DFT results

Within RPBE, Ti2SnO6 (space group C2) (+2% (001) biaxial strain) is found to have a computed Eg^dir of 3.716 eV. LaMn4Al8 (space group I4/mmm) (-2.25% biaxial strain in (001), no Poisson relaxation) was studied in PBEsol, where its average nearest-neighbor distance equals 2.589 Å, its shortest La nearest-neighbour distance equals 2.951 Å and its longest La bond length in the first coordination shell equals 3.314 Å. Mg5ZnO6 (space group Cmmm) (at 8 GPa) was studied in SevenNet-0 (machine-learned potential), where its average volume per atom equals 9.3 Å³/atom. Within PBEsol, Y2Ru3Ni (space group R-3m) (+3% (11-20) biaxial strain) is found to have an average volume per atom of 17.0 Å³/atom. Within PBEsol, MgAlPO5 (space group P21/c) (under +1.12% shear between [010] and [001]) is found to have an energy difference ΔE with respect to the unstrained lattice of 0.239 meV per atom and a τ_shear of 0.499 GPa. Within GFN1-xTB (tight binding), W2Zr2S3Se5 (space group P3m1) (remark: doubtful: it relaxed to a cell whose proportions differ from the given one's by over 8%) is found to have a Hill-averaged shear modulus GH of 22.69 GPa, a Young's modulus (Voigt–Reuss–Hill average) of 59.56 GPa, a single-crystal elastic constant C11 of 134.2 GPa, a single-crystal elastic constant C12 of 48.47 GPa and a single-crystal elastic constant C13 of 16.16 GPa. Within PBE, HgZnSTe (space group R3m) (at 6 GPa) is found to have an a-axis length of 4.163 Å, a c of 20.26 Å, a density of 6.971 g/cm³, an average nearest-neighbor distance of 2.416 Å, a shortest Te nearest-neighbour distance of 2.564 Å and a longest Te bond length in the first coordination shell of 2.743 Å. Within r2SCAN, HfNbC2 (space group P4/mmm) is found to have a D(E) averaged from about 0.2 eV below to about 0.2 eV above EF of 0.281 states/eV per atom and an average vF of 7.516 10⁵ m/s. CoNi4Si10 (space group R-3m) (+1% axial strain in the [0001] direction) was studied in GFN1-xTB (tight binding), where its energy difference ΔE with respect to the unstrained lattice equals 0.292 meV per atom and its uniaxial stress (tension positive) equals 0.575 GPa. Within r2SCAN+D3(BJ), alpha-AuO2F6 (-1% axial strain in the [100] direction) is found to have a longest Au bond length in the first coordination shell of 1.920 Å and a strain averaged over the two transverse directions of 0.295 %. In2AlN3 (space group I-4m2) was studied in PBEsol, where its average volume per atom equals 13.6 Å³/atom. Within LDA, LaPd2Ge2 (space group I4/mmm) is found to have a D(E) averaged from about 0.2 eV below to about 0.2 eV above EF of 0.578 states/eV per atom.